DFT results

| compound | symmetry | case | theory | remark | result |
|---|---|---|---|---|---|
| Ti48C12N40 (amorphous) | - | quenched from the melt | r2SCAN on PBEsol geometries | some light atoms bonded to each other; a learned potential made the glass | estimated proportion of the projected density of states (PDOS) at E_F due to Ti 90 %; estimated proportion of the projected density of states (PDOS) at E_F due to C 2 %; estimated proportion of the projected density of states (PDOS) at E_F due to N 7 % |
| amorphous Ta48Ti12N40 | - | melt-quenched | r2SCAN on PBEsol geometries | one sample is partly crystalline; a learned potential made the glass | estimated proportion of the projected density of states (PDOS) at E_F due to Ta 72 %; estimated proportion of the projected density of states (PDOS) at E_F due to Ti 20 %; estimated proportion of the projected density of states (PDOS) at E_F due to N 8 % |
| Ru | P63/mmc | randomly placed Ti atoms on Ru sites, 12.0 per 100 lattice sites | r2SCAN on PBEsol geometries | - | approx. Ru share of PDOS(E_F) 90 %; approx. Ti share of PDOS(E_F) 10 % |
| amorphous Ti36W24N40 | - | melt-quenched | r2SCAN on PBEsol geometries | its elements have begun to separate, so it may depend on the cell's size; a learned potential made the glass | estimated proportion of the projected density of states (PDOS) at E_F due to Ti 54 %; estimated proportion of the projected density of states (PDOS) at E_F due to W 39 %; estimated proportion of the projected density of states (PDOS) at E_F due to N 7 % |
| Ta36Si54C10 (amorphous) | - | quenched from the melt | r2SCAN on PBEsol geometries | some light atoms bonded to each other; a learned potential made the glass | estimated proportion of the projected density of states (PDOS) at E_F due to Ta 80 %; estimated proportion of the projected density of states (PDOS) at E_F due to Si 17 %; estimated proportion of the projected density of states (PDOS) at E_F due to C 3 % |
| amorphous Ti30W45N25 | - | melt-quenched | r2SCAN on PBEsol geometries | its elements have begun to separate, so it may depend on the cell's size; a learned potential made the glass | estimated proportion of the projected density of states (PDOS) at E_F due to Ti 39 %; estimated proportion of the projected density of states (PDOS) at E_F due to W 57 %; estimated proportion of the projected density of states (PDOS) at E_F due to N 3 % |
| Ru72Ta18N10 (amorphous) | - | quenched from the melt | r2SCAN on PBEsol geometries | a learned potential made the glass | estimated proportion of the projected density of states (PDOS) at E_F due to Ru 88 %; estimated proportion of the projected density of states (PDOS) at E_F due to Ta 10 %; estimated proportion of the projected density of states (PDOS) at E_F due to N 1 % |
| Ti36Al24C40 (amorphous) | - | quenched from the melt | r2SCAN on PBEsol geometries | some light atoms bonded to each other; not fully relaxed; a learned potential made the glass | estimated proportion of the projected density of states (PDOS) at E_F due to Ti 86 %; estimated proportion of the projected density of states (PDOS) at E_F due to Al 4 %; estimated proportion of the projected density of states (PDOS) at E_F due to C 10 % |
| Ru45Al30C25 (amorphous) | - | quenched from the melt | r2SCAN on PBEsol geometries | some light atoms bonded to each other; a learned potential made the glass | estimated proportion of the projected density of states (PDOS) at E_F due to Ru 93 %; estimated proportion of the projected density of states (PDOS) at E_F due to Al 3 %; estimated proportion of the projected density of states (PDOS) at E_F due to C 5 % |
| Ti60C15N25 (amorphous) | - | quenched from the melt | r2SCAN on PBEsol geometries | some light atoms bonded to each other; not fully relaxed; a learned potential made the glass | estimated proportion of the projected density of states (PDOS) at E_F due to Ti 95 %; estimated proportion of the projected density of states (PDOS) at E_F due to C 2 %; estimated proportion of the projected density of states (PDOS) at E_F due to N 3 % |
| Ti54Al36C10 (amorphous) | - | quenched from the melt | r2SCAN on PBEsol geometries | some light atoms bonded to each other; a learned potential made the glass | estimated proportion of the projected density of states (PDOS) at E_F due to Ti 96 %; estimated proportion of the projected density of states (PDOS) at E_F due to Al 3 %; estimated proportion of the projected density of states (PDOS) at E_F due to C 1 % |
| Ir72Ta18N10 (amorphous) | - | quenched from the melt | r2SCAN on PBEsol geometries | a learned potential made the glass | estimated proportion of the projected density of states (PDOS) at E_F due to Ir 89 %; estimated proportion of the projected density of states (PDOS) at E_F due to Ta 10 %; estimated proportion of the projected density of states (PDOS) at E_F due to N 2 % |